Q: What does r2SCAN+U+rVV10 give for CsCa3Cu4Cl12 (R32, No. 155)?
A: The Ca quadrupolar coupling magnitude is 0.270 MHz and the maximum calcium nuclear quadrupole resonance (NQR) frequency is 0.055 MHz.

Task: estimate the r2SCAN+rVV10 result for Ba2Pd3ZnSb4 (P-4m2, No. 115).
Answer: Zn quadrupolar coupling magnitude 2.83 MHz and maximum zinc nuclear quadrupole resonance (NQR) frequency 0.849 MHz

Task: estimate the r²SCAN result for CaZnO2 (P3_121, No. 152).
Answer: Zn quadrupolar coupling magnitude 16.1 MHz, maximum zinc nuclear quadrupole resonance (NQR) frequency 4.53 MHz, electric field gradient Vzz at O 5.68 ×10²¹ V/m², O quadrupolar asymmetry parameter ηQ 0.38, O quadrupolar coupling magnitude 3.52 MHz and maximum oxygen nuclear quadrupole resonance (NQR) frequency 1.03 MHz

Task: estimate the r²SCAN result for UNi2B2C (I4/mmm, No. 139).
Answer: B quadrupolar coupling magnitude 0.882 MHz, maximum boron nuclear quadrupole resonance (NQR) frequency 0.441 MHz, electric field gradient Vzz at C -1.00 ×10²¹ V/m² and C quadrupolar asymmetry parameter ηQ 0.45

Task: estimate the r²SCAN result for NbPdS2 (P6_3/mmc, No. 194).
Answer: S quadrupolar coupling magnitude 4.31 MHz and maximum sulfur nuclear quadrupole resonance (NQR) frequency 2.16 MHz

Q: What does r²SCAN give for La2Co2Zn3 (C2/m)?
A: The Co quadrupolar coupling magnitude is 22.4 MHz and the maximum cobalt nuclear quadrupole resonance (NQR) frequency is 4.74 MHz.

Task: estimate the r2SCAN+rVV10 result for Cs2Rb2OI2 (I4/mmm, No. 139).
Answer: Rb quadrupolar coupling magnitude 51.4 MHz, maximum rubidium nuclear quadrupole resonance (NQR) frequency 25.8 MHz, electric field gradient Vzz at O -1.34 ×10²¹ V/m², O quadrupolar asymmetry parameter ηQ 0.00, O quadrupolar coupling magnitude 0.830 MHz and maximum oxygen nuclear quadrupole resonance (NQR) frequency 0.249 MHz

Q: What does r²SCAN give for Co8MnS8 (Fm-3m, No. 225)?
A: The Mn quadrupolar coupling magnitude is 1.34 MHz and the maximum manganese nuclear quadrupole resonance (NQR) frequency is 0.403 MHz.

Q: What does r²SCAN give for SrCa2CdF8 (Pmmm)?
A: The Ca quadrupolar coupling magnitude is 0.275 MHz, the maximum calcium nuclear quadrupole resonance (NQR) frequency is 0.055 MHz, the electric field gradient Vzz at Cd is 1.49 ×10²¹ V/m² and the Cd quadrupolar asymmetry parameter ηQ is 0.37.

Q: What does r²SCAN give for La3RuZn (P-1)?
A: The Zn quadrupolar coupling magnitude is 3.65 MHz and the maximum zinc nuclear quadrupole resonance (NQR) frequency is 0.997 MHz.

Q: What does r²SCAN give for Ca2(O2)Cl3 (C2/m, No. 12)?
A: The O quadrupolar coupling magnitude is 13.6 MHz and the maximum oxygen nuclear quadrupole resonance (NQR) frequency is 3.61 MHz.

Q: What does r2SCAN+rVV10 give for KNaZnCl4 (P2_1/m, No. 11)?
A: The Na quadrupolar coupling magnitude is 1.05 MHz, the maximum sodium nuclear quadrupole resonance (NQR) frequency is 0.595 MHz, the electric field gradient Vzz at Zn is 1.58 ×10²¹ V/m², the Zn quadrupolar asymmetry parameter ηQ is 0.76, the Zn quadrupolar coupling magnitude is 4.67 MHz and the maximum zinc nuclear quadrupole resonance (NQR) frequency is 1.29 MHz.

Task: estimate the r2SCAN+rVV10 result for La4ZrAs5 (I4, No. 79).
Answer: Zr quadrupolar coupling magnitude 32.4 MHz and maximum zirconium nuclear quadrupole resonance (NQR) frequency 9.73 MHz

Task: estimate the r2SCAN+U result for SrZnNpO5 (C2/c, No. 15).
Answer: Zn quadrupolar coupling magnitude 11.1 MHz and maximum zinc nuclear quadrupole resonance (NQR) frequency 3.26 MHz

Q: What does r²SCAN give for CrNiP2 (Pmc2_1, No. 26)?
A: The Ni quadrupolar coupling magnitude is 3.16 MHz and the maximum nickel nuclear quadrupole resonance (NQR) frequency is 1.63 MHz.

Task: estimate the r²SCAN result for RaEuHfSnO6 (F-43m, No. 216).
Answer: O quadrupolar coupling magnitude 3.06 MHz and maximum oxygen nuclear quadrupole resonance (NQR) frequency 0.870 MHz

Q: What does r2SCAN+rVV10 give for NbIBrCl2 (Immm, No. 71)?
A: The I quadrupolar coupling magnitude is 516 MHz, the maximum iodine nuclear quadrupole resonance (NQR) frequency is 155 MHz, the electric field gradient Vzz at Br is -22.8 ×10²¹ V/m², the Br quadrupolar asymmetry parameter ηQ is 0.59, the Br quadrupolar coupling magnitude is 170 MHz and the maximum bromine nuclear quadrupole resonance (NQR) frequency is 90.0 MHz.

Task: estimate the r2SCAN+rVV10 result for Hg3SbAsS3 (P2_1/c, No. 14).
Answer: As quadrupolar coupling magnitude 52.4 MHz and maximum arsenic nuclear quadrupole resonance (NQR) frequency 27.1 MHz

Task: estimate the r2SCAN+rVV10 result for ordered Ba0.5Sr0.5Cl2 (R-3m, No. 166).
Answer: Sr quadrupolar coupling magnitude 3.08 MHz and maximum strontium nuclear quadrupole resonance (NQR) frequency 0.514 MHz

Task: estimate the r2SCAN+U+rVV10 result for TlCdCo2Cl8 (P-1, No. 2).
Answer: Co quadrupolar coupling magnitude 54.9 MHz and maximum cobalt nuclear quadrupole resonance (NQR) frequency 11.7 MHz

Task: estimate the r²SCAN result for Mg4NiIn (C2/c, No. 15).
Answer: In quadrupolar coupling magnitude 75.7 MHz and maximum indium nuclear quadrupole resonance (NQR) frequency 12.2 MHz

Q: What does r2SCAN+rVV10 give for Rb2Th(SH)2S2 (C2/m, No. 12)?
A: The Th quadrupolar coupling magnitude is 1734 MHz, the maximum thorium nuclear quadrupole resonance (NQR) frequency is 508 MHz, the electric field gradient Vzz at H is 2.24 ×10²¹ V/m², the H quadrupolar asymmetry parameter ηQ is 0.03, the H quadrupolar coupling magnitude is 0.155 MHz and the maximum hydrogen nuclear quadrupole resonance (NQR) frequency is 0.117 MHz.

Task: estimate the r2SCAN+rVV10 result for CaYbSbI (R3m, No. 160).
Answer: Sb quadrupolar coupling magnitude 64.0 MHz, maximum antimony nuclear quadrupole resonance (NQR) frequency 19.2 MHz, electric field gradient Vzz at I -5.14 ×10²¹ V/m², I quadrupolar asymmetry parameter ηQ 0.00, I quadrupolar coupling magnitude 85.6 MHz and maximum iodine nuclear quadrupole resonance (NQR) frequency 25.7 MHz

Task: estimate the r²SCAN result for Nb3CoAl2C (Fd-3m, No. 227).
Answer: Co quadrupolar coupling magnitude 47.5 MHz, maximum cobalt nuclear quadrupole resonance (NQR) frequency 10.2 MHz, electric field gradient Vzz at Al 0.47 ×10²¹ V/m², Al quadrupolar asymmetry parameter ηQ 0.00, Al quadrupolar coupling magnitude 1.65 MHz and maximum aluminum nuclear quadrupole resonance (NQR) frequency 0.496 MHz

Task: estimate the r2SCAN+U result for alpha-NaVO(PO4).
Answer: V quadrupolar coupling magnitude 1.31 MHz, maximum vanadium nuclear quadrupole resonance (NQR) frequency 0.268 MHz, electric field gradient Vzz at P -0.57 ×10²¹ V/m² and P quadrupolar asymmetry parameter ηQ 0.62

Q: What does r²SCAN give for HfPd2Au6 (C2/m, No. 12)?
A: The Pd quadrupolar coupling magnitude is 70.2 MHz and the maximum palladium nuclear quadrupole resonance (NQR) frequency is 21.0 MHz.

Q: What does r2SCAN+rVV10 give for Rb2EuMgSb2 (P-4m2, No. 115)?
A: The Eu quadrupolar coupling magnitude is 60.6 MHz, the maximum europium nuclear quadrupole resonance (NQR) frequency is 18.2 MHz, the electric field gradient Vzz at Mg is 0.76 ×10²¹ V/m², the Mg quadrupolar asymmetry parameter ηQ is 0.00, the Mg quadrupolar coupling magnitude is 3.68 MHz and the maximum magnesium nuclear quadrupole resonance (NQR) frequency is 1.10 MHz.

Q: What does r2SCAN+rVV10 give for C4H4ILiO5 (P21/c)?
A: The I quadrupolar coupling magnitude is 1877 MHz and the maximum iodine nuclear quadrupole resonance (NQR) frequency is 557 MHz.

Task: estimate the r²SCAN result for CoNiZnAl (P4mm, No. 99).
Answer: Ni quadrupolar coupling magnitude 0.437 MHz, maximum nickel nuclear quadrupole resonance (NQR) frequency 0.219 MHz, electric field gradient Vzz at Zn -0.13 ×10²¹ V/m², Zn quadrupolar asymmetry parameter ηQ 0.00, Zn quadrupolar coupling magnitude 0.378 MHz and maximum zinc nuclear quadrupole resonance (NQR) frequency 0.113 MHz

Q: What does r²SCAN give for Chevrel-phase LaMo6S8?
A: The Mo quadrupolar coupling magnitude is 1.74 MHz and the maximum molybdenum nuclear quadrupole resonance (NQR) frequency is 0.485 MHz.

Q: What does r²SCAN give for HfPd2Au4 (C2/m, No. 12)?
A: The Pd quadrupolar coupling magnitude is 104 MHz and the maximum palladium nuclear quadrupole resonance (NQR) frequency is 29.0 MHz.

Task: estimate the r²SCAN result for Ca2CuNiN2 (Pmmm, No. 47).
Answer: Cu quadrupolar coupling magnitude 54.2 MHz, maximum copper nuclear quadrupole resonance (NQR) frequency 27.3 MHz, electric field gradient Vzz at Ni -3.03 ×10²¹ V/m², Ni quadrupolar asymmetry parameter ηQ 0.28, Ni quadrupolar coupling magnitude 11.9 MHz and maximum nickel nuclear quadrupole resonance (NQR) frequency 6.01 MHz